{"compound": "HfO₂:Ti (Pca2₁, Ti on 12.5% of cation sites)", "system": "coherently strained (111) film, 0% biaxial, disorder represented by one Hf₂₈Ti₄O₆₄ quasirandom cell, single ferroelectric domain, 1-axis long, 3-axis parallel to the fluorite-referenced polarization", "method": "LDA", "remark": "not checked against measurements", "second-order elastic constant C11 [GPa]": 402, "second-order elastic constant C22 [GPa]": 411, "second-order elastic constant C33 [GPa]": 396, "second-order elastic constant C23 [GPa]": 135, "second-order elastic constant C13 [GPa]": 119, "second-order elastic constant C12 [GPa]": 158}
{"compound": "yttrium-doped ZrO₂ in the polar Pca2_1 phase, Y on 6.25% of cation sites with compensating V_O on 1.56% of O sites", "system": "coherently strained (111) film, +1% biaxial, disorder represented by one Zr₃₀Y₂O₆₃ quasirandom cell, single ferroelectric domain, 1-axis long, 3-axis parallel to the fluorite-referenced polarization", "method": "r2SCAN", "remark": "not checked against measurements", "second-order elastic constant C11 [GPa]": 304, "second-order elastic constant C22 [GPa]": 366, "second-order elastic constant C33 [GPa]": 367, "second-order elastic constant C23 [GPa]": 118, "second-order elastic constant C13 [GPa]": 88, "second-order elastic constant C12 [GPa]": 115}
{"compound": "polar orthorhombic (Pca21) ZrO2 with La on 6.25% of the cation sites and Mo on 3.12% of the cation sites", "system": "stress-free, one quasi-random Zr29La2MoO64 cell, single domain, axis 1 the long one and 3 along the polarization as counted from fluorite", "method": "r2SCAN", "remark": "not checked against measurements", "second-order elastic constant C11 [GPa]": 267, "second-order elastic constant C22 [GPa]": 344, "second-order elastic constant C33 [GPa]": 350, "second-order elastic constant C23 [GPa]": 116, "second-order elastic constant C13 [GPa]": 82, "second-order elastic constant C12 [GPa]": 99}
{"compound": "yttrium-doped wurtzite GaN (50% of cation sites)", "system": "zero pressure, one Ga₂₄Y₂₄N₄₈ SQS, single-domain state", "method": "r2SCAN+rVV10", "remark": "not checked against measurements", "second-order elastic constant C11 [GPa]": 182, "second-order elastic constant C12 [GPa]": 122, "second-order elastic constant C13 [GPa]": 114, "second-order elastic constant C33 [GPa]": 164, "second-order elastic constant C44 [GPa]": 65}
{"compound": "Ca-Zr co-doped wurtzite GaN with 12.5% Ca and 12.5% Zr on the cation sites", "system": "zero pressure, one Ga₃₆Ca₆Zr₆N₄₈ SQS, single-domain state", "method": "PBEsol", "remark": "not checked against measurements", "second-order elastic constant C11 [GPa]": 254, "second-order elastic constant C12 [GPa]": 125, "second-order elastic constant C13 [GPa]": 106, "second-order elastic constant C33 [GPa]": 231, "second-order elastic constant C44 [GPa]": 68}
{"compound": "calcium-doped wurtzite ZnO (8.33% of cation sites)", "system": "(0001) film, +2% epitaxial strain, one Zn₄₄Ca₄O₄₈ SQS supercell, single-domain state", "method": "r2SCAN", "remark": "not checked against measurements", "second-order elastic constant C11 [GPa]": 192, "second-order elastic constant C12 [GPa]": 115, "second-order elastic constant C13 [GPa]": 101, "second-order elastic constant C33 [GPa]": 152, "second-order elastic constant C44 [GPa]": 42}
{"compound": "wurtzite AlN with Zn on 16.7% of the cation sites and Zr on 16.7% of the cation sites", "system": "(0001) film at -1% biaxial strain, one quasi-random Al32Zn8Zr8N48 cell, single domain", "method": "PBEsol", "remark": "not checked against measurements", "second-order elastic constant C11 [GPa]": 304, "second-order elastic constant C12 [GPa]": 147, "second-order elastic constant C13 [GPa]": 124, "second-order elastic constant C33 [GPa]": 266, "second-order elastic constant C44 [GPa]": 80}
{"compound": "lutetium-doped wurtzite GaN (8.33% of cation sites)", "system": "(0001) film, 0% epitaxial strain, one Ga₄₄Lu₄N₄₈ SQS supercell, single-domain state", "method": "r2SCAN+rVV10", "remark": "not checked against measurements", "second-order elastic constant C11 [GPa]": 330, "second-order elastic constant C12 [GPa]": 137, "second-order elastic constant C13 [GPa]": 109, "second-order elastic constant C33 [GPa]": 342, "second-order elastic constant C44 [GPa]": 88}
{"compound": "Mg-Ta co-doped wurtzite GaN with 25% Mg and 12.5% Ta on the cation sites", "system": "zero pressure, one Ga₃₀Mg₁₂Ta₆N₄₈ SQS, single-domain state", "method": "HSE06", "remark": "not checked against measurements", "second-order elastic constant C11 [GPa]": 286, "second-order elastic constant C12 [GPa]": 120, "second-order elastic constant C13 [GPa]": 99, "second-order elastic constant C33 [GPa]": 260, "second-order elastic constant C44 [GPa]": 79}
{"compound": "cation-deficient wurtzite Al₀.₆₇Sc₀.₃₃N with 6.25% of cation sites vacant to compensate Hf on 18.8% of cation sites", "system": "zero pressure, one Al₂₀Sc₁₆Hf₉N₄₈ SQS, single-domain state", "method": "r2SCAN", "remark": "not checked against measurements", "second-order elastic constant C11 [GPa]": 259, "second-order elastic constant C12 [GPa]": 162, "second-order elastic constant C13 [GPa]": 132, "second-order elastic constant C33 [GPa]": 131, "second-order elastic constant C44 [GPa]": 116}
{"compound": "polar orthorhombic (Pca21) ZrO2 with Sr on 3.12% of the cation sites and Ta on 6.25% of the cation sites", "system": "stress-free, one quasi-random Zr29Ta2SrO64 cell, single domain, axis 1 the long one and 3 along the polarization as counted from fluorite", "method": "r2SCAN", "remark": "not checked against measurements", "second-order elastic constant C11 [GPa]": 332, "second-order elastic constant C22 [GPa]": 373, "second-order elastic constant C33 [GPa]": 363, "second-order elastic constant C23 [GPa]": 123, "second-order elastic constant C13 [GPa]": 97, "second-order elastic constant C12 [GPa]": 129}
{"compound": "Be-Hf co-doped wurtzite GaN with 12.5% Be and 12.5% Hf on the cation sites", "system": "zero pressure, one Ga₃₆Be₆Hf₆N₄₈ SQS, single-domain state", "method": "r2SCAN+rVV10", "remark": "not checked against measurements", "second-order elastic constant C11 [GPa]": 323, "second-order elastic constant C12 [GPa]": 137, "second-order elastic constant C13 [GPa]": 121, "second-order elastic constant C33 [GPa]": 294, "second-order elastic constant C44 [GPa]": 89}